Simulation summary

Zr4CuInN2 (No. 187) / DFT-r2SCAN / number of 5p electrons per indium atom in filled states: 2.2 / centre of gravity of the occupied In 5p states with respect to the Fermi energy: -2.56 eV / number of 2p electrons per nitrogen atom in filled states: 4.0 / centre of gravity of the occupied N 2p states with respect to the Fermi energy: -5.18 eV
CaMgNiGe2 (No. 119) / DFT-r2SCAN / number of 3d electrons per nickel atom in filled states: 9.0 / centre of gravity of the occupied Ni 3d states with respect to the Fermi energy: -1.44 eV / number of 4s electrons per germanium atom in filled states: 1.6 / centre of gravity of the occupied Ge 4s states with respect to the Fermi energy: -8.73 eV / number of 4p electrons per germanium atom in filled states: 3.7 / centre of gravity of the occupied Ge 4p states with respect to the Fermi energy: -2.63 eV
ZrNbGe2Sb2 (No. 99) / DFT-r2SCAN / number of 4p electrons per germanium atom in filled states: 2.7 / centre of gravity of the occupied Ge 4p states with respect to the Fermi energy: -3.54 eV / number of 5s electrons per antimony atom in filled states: 1.6 / centre of gravity of the occupied Sb 5s states with respect to the Fermi energy: -9.58 eV / number of 5p electrons per antimony atom in filled states: 3.3 / centre of gravity of the occupied Sb 5p states with respect to the Fermi energy: -3.15 eV
La2RuC4 (No. 72) / DFT-r2SCAN / number of 5d electrons per lanthanum atom in filled states: 1.8 / centre of gravity of the occupied La 5d states with respect to the Fermi energy: -3.25 eV / number of 4f electrons per lanthanum atom in filled states: 0.2 / centre of gravity of the occupied La 4f states with respect to the Fermi energy: -2.28 eV / number of 4d electrons per ruthenium atom in filled states: 7.0 / centre of gravity of the occupied Ru 4d states with respect to the Fermi energy: -2.89 eV
K2PbPuSe4 (No. 10) / r²SCAN+rVV10 / number of 5f electrons per plutonium atom in filled states: 5.1 / normalized first moment of the occupied Pu 5f projected density of states about the VBM: -1.48 eV / number of 4p electrons per selenium atom in filled states: 4.7 / normalized first moment of the occupied Se 4p projected density of states about the VBM: -1.88 eV
Ba2Ag4Zn3Ga (No. 115) / DFT-r2SCAN / number of 5p electrons per barium atom in filled states: 6.0 / centre of gravity of the occupied Ba 5p states with respect to the Fermi energy: -13.83 eV / number of 4d electrons per silver atom in filled states: 9.9 / centre of gravity of the occupied Ag 4d states with respect to the Fermi energy: -5.09 eV / number of 3d electrons per zinc atom in filled states: 10 / centre of gravity of the occupied Zn 3d states with respect to the Fermi energy: -7.49 eV
FePtO4 (No. 65) / r²SCAN+U / number of 3d electrons per iron atom in filled states: 5.6 / centre of gravity of the occupied Fe 3d states with respect to the Fermi energy: -6.14 eV / number of 5d electrons per platinum atom in filled states: 7.4 / centre of gravity of the occupied Pt 5d states with respect to the Fermi energy: -4.53 eV / number of 2p electrons per oxygen atom in filled states: 4.9 / centre of gravity of the occupied O 2p states with respect to the Fermi energy: -3.76 eV
LaMgCu2Ge2 (No. 164) / DFT-r2SCAN / number of 5d electrons per lanthanum atom in filled states: 2.3 / centre of gravity of the occupied La 5d states with respect to the Fermi energy: -2.27 eV / number of 4f electrons per lanthanum atom in filled states: 0.2 / centre of gravity of the occupied La 4f states with respect to the Fermi energy: -1.54 eV / number of 3d electrons per copper atom in filled states: 9.7 / centre of gravity of the occupied Cu 3d states with respect to the Fermi energy: -3.30 eV
MgFeGa4O8 (No. 8) / r²SCAN+U / number of 2p electrons per oxygen atom in filled states: 5.1 / normalized first moment of the occupied O 2p projected density of states about the VBM: -4.72 eV
Ti5O8 (P1) / r²SCAN+U / number of 3d electrons per titanium atom in filled states: 2.1 / normalized first moment of the occupied Ti 3d projected density of states about the VBM: -4.09 eV / number of 2p electrons per oxygen atom in filled states: 5.0 / normalized first moment of the occupied O 2p projected density of states about the VBM: -5.28 eV
Ti6Pt5Ga (No. 12) / DFT-r2SCAN / number of 3d electrons per titanium atom in filled states: 2.9 / centre of gravity of the occupied Ti 3d states with respect to the Fermi energy: -2.03 eV / number of 5d electrons per platinum atom in filled states: 8.9 / centre of gravity of the occupied Pt 5d states with respect to the Fermi energy: -4.16 eV / number of 4s electrons per gallium atom in filled states: 1.2 / centre of gravity of the occupied Ga 4s states with respect to the Fermi energy: -7.22 eV
C9H15NO (No. 4) / r²SCAN+rVV10 / number of 2p electrons per carbon atom in filled states: 2.9 / normalized first moment of the occupied C 2p projected density of states about the VBM: -4.32 eV / number of 1s electrons per hydrogen atom in filled states: 0.7 / normalized first moment of the occupied H 1s projected density of states about the VBM: -4.67 eV / number of 2p electrons per oxygen atom in filled states: 4.7 / normalized first moment of the occupied O 2p projected density of states about the VBM: -2.61 eV
NbVW2 (No. 216) / DFT-r2SCAN / number of 4d electrons per niobium atom in filled states: 4.4 / centre of gravity of the occupied Nb 4d states with respect to the Fermi energy: -2.12 eV / number of 3d electrons per vanadium atom in filled states: 3.9 / centre of gravity of the occupied V 3d states with respect to the Fermi energy: -1.34 eV / number of 5d electrons per tungsten atom in filled states: 5.0 / centre of gravity of the occupied W 5d states with respect to the Fermi energy: -2.30 eV
Na2V(SO4)F3 (P-1) / r²SCAN+U / number of 2p electrons per fluorine atom in filled states: 5.7 / normalized first moment of the occupied F 2p projected density of states about the VBM: -4.68 eV
SbAs (No. 160) / r²SCAN+rVV10 / number of 5s electrons per antimony atom in filled states: 1.8 / centre of gravity of the occupied Sb 5s states with respect to the Fermi energy: -9.35 eV / number of 5p electrons per antimony atom in filled states: 2.9 / centre of gravity of the occupied Sb 5p states with respect to the Fermi energy: -3.87 eV / number of 4s electrons per arsenic atom in filled states: 1.8 / centre of gravity of the occupied As 4s states with respect to the Fermi energy: -11.18 eV
La2YAlC (No. 123) / DFT-r2SCAN / number of 5d electrons per lanthanum atom in filled states: 2.0 / number of 4f electrons per lanthanum atom in filled states: 0.2 / centre of gravity of the occupied La 4f states with respect to the Fermi energy: -1.20 eV / number of 4d electrons per yttrium atom in filled states: 1.8 / number of 3p electrons per aluminum atom in filled states: 2.5 / centre of gravity of the occupied Al 3p states with respect to the Fermi energy: -0.89 eV